Computed values

Li2AgP(0001) surface (space group P6_3/mmc), 11.5-Å-thick slab / PET-OMAD-S (machine-learned potential) / E_surf 0.4 J/m2
Ni3Al4(001) surface (space group C2/m), 13.5-Å-thick slab / GGA-PBEsol / E_surf 1.6 J/m2
PdNiSi2(010) surface (space group Pmc2_1), 11.7-Å-thick slab / r²SCAN (remark: doubtful: it includes the strain energy of another functional's geometry) / E_surf 1.9 J/m2
WMo (space group Cmmm), (010) surface, 9.0 Å film / PET-MAD-S 1.6 (machine-learned potential) / E_surf 3.2 J/m2
Mn2CoNiP2(100) surface (space group Pmn2_1), 6.8-Å-thick slab / MACE-MPA-0 (machine-learned potential) / E_surf 1.8 J/m2
ordered AlP0.4As0.6(100) surface (space group I-4m2), 7.9-Å-thick slab / DFT-LDA (remark: doubtful: it includes the strain energy of another functional's geometry) / E_surf 1.0 J/m2
Sc5InN6(100) surface (space group C2/m), 14.3-Å-thick slab / GGA-PBEsol / E_surf 2.9 J/m2
WMo3 (space group R-3m), (0001) surface, 4.6 Å film / PET-OMat-S (machine-learned potential) / E_surf 3.1 J/m2
PtNiZn2(110) surface (space group Pmmm), 4.3-Å-thick slab / vdW-DF-cx (remark: doubtful: it includes the strain energy of another functional's geometry) / E_surf 2.1 J/m2
antifluorite Li2S (space group Fm-3m), (110) surface, 6.1 Å film / r²SCAN / E_surf 0.6 J/m2
Al2MnCu(110) surface (space group P4/mmm), 7.9-Å-thick slab / r²SCAN (remark: doubtful: it includes the strain energy of another functional's geometry) / E_surf 1.5 J/m2
PdAs2 (space group Pa-3), (001) surface, 8.9 Å film / r²SCAN (remark: doubtful: it includes the strain energy of another functional's geometry) / E_surf 1.0 J/m2
TiNiGeSi(100) surface (space group Pmn2_1), 7.7-Å-thick slab / DFT-LDA (remark: doubtful: it includes the strain energy of another functional's geometry) / E_surf 1.6 J/m2
PbCdSSe(11-20) surface (space group R3m), 6.1-Å-thick slab / PET-MAD-S 1.6 (machine-learned potential) / E_surf 0.4 J/m2
Sr3CrN3(0001) surface (space group P6_3/m), 13.1-Å-thick slab / SevenNet-0 (machine-learned potential) / E_surf 0.3 J/m2
vacancy-ordered double perovskite cesium hexachloroplumbate(IV), (111) surface, 12.5-Å-thick slab / GGA-PBE / E_surf 0.1 J/m2
YTeCl(11-20) surface (space group P6_3mc), 4.2-Å-thick slab / r²SCAN / E_surf 0.4 J/m2
ZnO (zinc oxide), (10-10) surface, 5.6-Å-thick slab / SevenNet-l3i5 (machine-learned potential) / E_surf 0.8 J/m2
Mg2SnSiN4 (space group I-4), (100) surface, 9.4 Å film / DFT-LDA (remark: doubtful: it includes the strain energy of another functional's geometry) / E_surf 3.1 J/m2
B27 titanium monosilicide(001) surface, 5.0-Å-thick slab / rev-vdW-DF2 (remark: doubtful: it includes the strain energy of another functional's geometry) / E_surf 2.6 J/m2
hcp Ru (space group P63/mmc), (10-10) surface, 4.6 Å film / AM05 (remark: doubtful: it includes the strain energy of another functional's geometry) / E_surf 3.4 J/m2
In2GaAs3 (space group Cc), (010) surface, 6.3 Å film / GGA-PBEsol / E_surf 0.6 J/m2
trigonal tellurium(10-11) surface, 11.6-Å-thick slab / GGA-PBE (remark: doubtful: it includes the strain energy of another functional's geometry) / E_surf 0.2 J/m2
TlBiCl4(010) surface (space group Cmmm), 15.2-Å-thick slab / DFT-LDA (remark: doubtful: it includes the strain energy of another functional's geometry) / E_surf 0.1 J/m2